a-SiO2 with an OH site density of 4.1 sites/nm², reaction [C2F3O2]* + HfCl4 → Cl* + [C2F3O2]HfCl3 at a full inhibitor layer of CF3COOH (bound by CF3COOH + OH* → C2O2F3* + H2O; 3.4 per nm²), 1.45 nm² cell by rev-vdW-DF2//r²SCAN+rVV10 (remark: not checked against measurements; one patch of a glass that a learned potential made; the slab has a lower form) → reaction energy from the separated reactants to the adsorbed products -0.22 eV, overall reaction energy, separated reactants to separated products 0.20 eV
amorphous WO3 with 4.1 OH per nm² (a model of tungsten's native oxide), reaction Ru(C6H6)(chd) → C12H13Ru* + H* (by C-H scission; Ru(C6H6)(chd) = (benzene)(1,3-cyclohexadiene)ruthenium), 1.46 nm² cell by r²SCAN+rVV10 (remark: one patch of a glass that a learned potential made) → Bader net atomic charge of the reacting O at the saddle point -1.14 e, Bader net atomic charge of the reacting W at the saddle point 2.79 e, Bader net atomic charge of the reacting C at the saddle point -0.64 e, Bader net atomic charge of the reacting H at the saddle point 0.46 e
single Li adatom on freestanding graphene with a trivacancy (V3), where it lands by r²SCAN+rVV10 (remark: this method missed its lab check) → atom-to-midplane distance of the sheet 1.12 Å
amorphous Ga-Zn oxide (Ga:Zn = 1:2), Zn atom (bonded to 3 O; to 4 O without the defect; 2.49 Å from the defect) at an O vacancy (charge +2; the missing O was bonded to 1 Ga and 2 Zn; nearest metals Zn at 2.5 Å, Zn at 2.5 Å, Ga at 2.9 Å, Ga at 3.1 Å and Ga at 3.4 Å) by r2SCAN meta-GGA (remark: not checked against measurements; a learned potential made the glass; includes a lasting rearrangement of the glass; without the cell's charged background, about 0.2 eV higher per unit of positive charge; with the core hole its sign may differ) → initial-state Zn 1s binding energy relative to the average for zinc in the defect-free film 0.76 eV, defect-induced initial-state shift in the Zn 1s binding energy of the same atom 0.70 eV